DFT results

TiPb3O6 (space group C2/m, #12) by DFT-HSE06 -> theoretical min. direct gap 2.05 eV
Ba2ZnSi2O7 (space group C2/c) by DFT-HSE06 -> theoretical min. direct gap 6.12 eV, theoretical band gap with SOC 5.99 eV
La2ZnNiO6 (space group P21/c) by DFT-HSE06 -> theoretical min. direct gap 2.53 eV, mass density 7.18 g/cm3, ΔE vs. competing phases 47 meV per atom
YInTe3 (space group Cmc21) by DFT-HSE06 -> theoretical min. direct gap 1.44 eV
Ag2SiTe3 (space group Cmc2_1, #36) by r2SCAN+rVV10 -> theoretical min. direct gap 0.94 eV
HgMg3Te4 (space group P-43m, #215) by r2SCANh -> theoretical min. direct gap 2.07 eV, mass density 4.78 g/cm3, ΔE vs. competing phases 9 meV per atom
CaLaAl3O7 (space group P21) by DFT-HSE06 -> theoretical min. direct gap 6.18 eV, theoretical band gap with SOC 6.00 eV
MgCN2 (space group R-3m, #166) by HSEsol -> theoretical min. direct gap 5.75 eV, mass density 2.50 g/cm3, ΔE vs. competing phases -284 meV per atom